Simulation summary

HSE06 run on Sr2AuN(11-20) slab in #160, 7.6 Å film finished: VBM depth below vacuum = 2.1 eV
r2SCAN run on SnGeO4(100) slab in #109, 9.8 Å film (remark: doubtful: the cell isn't fully relaxed) finished: VBM depth below vacuum = 7.4 eV
r2SCAN run on MgCd4Te5(11-20) slab in #160, 4.6 Å film finished: VBM depth below vacuum = 5.7 eV
LDA run on K2Ag2GeS4(001) slab in #70, 15.5 Å film finished: VBM depth below vacuum = 5.2 eV